{"formula": "MgAgZnAl2", "sg": "I4mm", "xc": "r2SCAN", "colour CIELAB (L*)": 87, "colour CIELAB (a*)": 0.00, "colour CIELAB (b*)": -2, "colour CIELAB (C*)": 2}
{"formula": "Ba3In9Sn2", "sg": "Immm", "xc": "r2SCAN", "colour CIELAB (L*)": 83, "colour CIELAB (a*)": 0.00, "colour CIELAB (b*)": -1, "colour CIELAB (C*)": 1}
{"formula": "Ta2Si", "sg": "I4/mcm", "xc": "r2SCAN", "colour CIELAB (L*)": 77, "colour CIELAB (a*)": -1, "colour CIELAB (b*)": 0.00, "colour CIELAB (C*)": 1}
{"formula": "InBi2", "sg": "P21/m", "xc": "r2SCAN+rVV10", "colour CIELAB (L*)": 85, "colour CIELAB (a*)": -1, "colour CIELAB (b*)": 3, "colour CIELAB (C*)": 3}
{"formula": "Sm3TiSb5", "sg": "P63/mcm", "xc": "r2SCAN+rVV10", "colour CIELAB (L*)": 77, "colour CIELAB (a*)": 4, "colour CIELAB (b*)": 2, "colour CIELAB (C*)": 5}
{"formula": "B2 MgTl", "sg": "Pm-3m", "xc": "r2SCAN", "colour CIELAB (L*)": 82, "colour CIELAB (a*)": 35, "colour CIELAB (b*)": -11, "colour CIELAB (C*)": 37}
{"formula": "Ti4WIr", "sg": "P-3m1", "xc": "r2SCAN", "colour CIELAB (L*)": 80, "colour CIELAB (a*)": 2, "colour CIELAB (b*)": 2, "colour CIELAB (C*)": 2}
{"formula": "Ca2Cu2Al", "sg": "Immm", "xc": "r2SCAN", "colour CIELAB (L*)": 88, "colour CIELAB (a*)": 0.00, "colour CIELAB (b*)": 6, "colour CIELAB (C*)": 6}
{"formula": "La2Ni4GeAs3", "sg": "P-4m2", "xc": "r2SCAN", "colour CIELAB (L*)": 73, "colour CIELAB (a*)": 0.00, "colour CIELAB (b*)": 3, "colour CIELAB (C*)": 3}
{"formula": "YCuGe3", "sg": "P2/m", "xc": "r2SCAN", "colour CIELAB (L*)": 81, "colour CIELAB (a*)": 1, "colour CIELAB (b*)": 1, "colour CIELAB (C*)": 2}
{"formula": "Nb3Be3Ga2", "sg": "Cmcm", "xc": "r2SCAN", "colour CIELAB (L*)": 76, "colour CIELAB (a*)": 0.00, "colour CIELAB (b*)": 3, "colour CIELAB (C*)": 3}
{"formula": "Pd3PtAl3Si", "sg": "R3", "xc": "r2SCAN", "colour CIELAB (L*)": 76, "colour CIELAB (a*)": -2, "colour CIELAB (b*)": 0.00, "colour CIELAB (C*)": 2}
{"formula": "ordered Ba0.5Sr0.5Au5", "sg": "Pmmm", "xc": "r2SCAN", "colour CIELAB (L*)": 80, "colour CIELAB (a*)": 5, "colour CIELAB (b*)": 12, "colour CIELAB (C*)": 13}
{"formula": "Ni4ZnIn", "sg": "C2/m", "xc": "r2SCAN", "colour CIELAB (L*)": 76, "colour CIELAB (a*)": 2, "colour CIELAB (b*)": 6, "colour CIELAB (C*)": 7}
{"formula": "CaBi(AsO4)2", "sg": "I-4", "xc": "r2SCAN", "colour CIELAB (L*)": 39, "colour CIELAB (a*)": -3, "colour CIELAB (b*)": 1, "colour CIELAB (C*)": 3}
{"formula": "Mg2HfIr3", "sg": "Cmmm", "xc": "r2SCAN", "colour CIELAB (L*)": 78, "colour CIELAB (a*)": 2, "colour CIELAB (b*)": 6, "colour CIELAB (C*)": 7}
{"formula": "Pd8Ga2B", "sg": "C2/m", "xc": "r2SCAN", "colour CIELAB (L*)": 81, "colour CIELAB (a*)": -1, "colour CIELAB (b*)": 4, "colour CIELAB (C*)": 4}
{"formula": "NiRh2Se4", "sg": "C2/m", "xc": "r2SCAN", "colour CIELAB (L*)": 76, "colour CIELAB (a*)": -1, "colour CIELAB (b*)": 4, "colour CIELAB (C*)": 4}
{"formula": "Y4PtAsSe2", "sg": "P2/m", "xc": "r2SCAN", "colour CIELAB (L*)": 58, "colour CIELAB (a*)": -7, "colour CIELAB (b*)": -9, "colour CIELAB (C*)": 11}
{"formula": "Sc6P2Se3S", "sg": "C2/m", "xc": "r2SCAN", "colour CIELAB (L*)": 53, "colour CIELAB (a*)": 4, "colour CIELAB (b*)": -6, "colour CIELAB (C*)": 7}
{"formula": "SrAgAu", "sg": "Pnma", "xc": "r2SCAN", "colour CIELAB (L*)": 82, "colour CIELAB (a*)": -3, "colour CIELAB (b*)": -3, "colour CIELAB (C*)": 4}
{"formula": "HfNiGa", "sg": "P-62m", "xc": "r2SCAN", "colour CIELAB (L*)": 79, "colour CIELAB (a*)": -1, "colour CIELAB (b*)": 1, "colour CIELAB (C*)": 1}
{"formula": "ordered W0.5Mo0.5Be2", "sg": "P-3m1", "xc": "r2SCAN", "colour CIELAB (L*)": 80, "colour CIELAB (a*)": 1, "colour CIELAB (b*)": 3, "colour CIELAB (C*)": 3}
{"formula": "ZrAuB", "sg": "Cmcm", "xc": "r2SCAN", "colour CIELAB (L*)": 74, "colour CIELAB (a*)": 4, "colour CIELAB (b*)": 1, "colour CIELAB (C*)": 5}
{"formula": "Sc3Ag", "sg": "Imma", "xc": "r2SCAN", "colour CIELAB (L*)": 75, "colour CIELAB (a*)": 3, "colour CIELAB (b*)": 4, "colour CIELAB (C*)": 5}
{"formula": "Ta2Ru6C", "sg": "Fm-3m", "xc": "r2SCAN", "colour CIELAB (L*)": 80, "colour CIELAB (a*)": -3, "colour CIELAB (b*)": -8, "colour CIELAB (C*)": 9}
{"formula": "Y2IrGa6", "sg": "C2/m", "xc": "r2SCAN", "colour CIELAB (L*)": 78, "colour CIELAB (a*)": 0.00, "colour CIELAB (b*)": 2, "colour CIELAB (C*)": 2}
{"formula": "YPt3Zn2", "sg": "P63/mmc", "xc": "r2SCAN", "colour CIELAB (L*)": 77, "colour CIELAB (a*)": 5, "colour CIELAB (b*)": 7, "colour CIELAB (C*)": 8}
{"formula": "Ti4Ta2WMo2", "sg": "P-1", "xc": "r2SCAN", "colour CIELAB (L*)": 78, "colour CIELAB (a*)": 4, "colour CIELAB (b*)": 3, "colour CIELAB (C*)": 5}
{"formula": "Sr2Au5Al3", "sg": "Ibam", "xc": "r2SCAN", "colour CIELAB (L*)": 87, "colour CIELAB (a*)": 1, "colour CIELAB (b*)": 4, "colour CIELAB (C*)": 4}
{"formula": "Zr2Ru", "sg": "Cmcm", "xc": "r2SCAN", "colour CIELAB (L*)": 81, "colour CIELAB (a*)": 1, "colour CIELAB (b*)": 3, "colour CIELAB (C*)": 3}
{"formula": "Zr5SbAs2", "sg": "I4/mcm", "xc": "r2SCAN", "colour CIELAB (L*)": 75, "colour CIELAB (a*)": 3, "colour CIELAB (b*)": 5, "colour CIELAB (C*)": 6}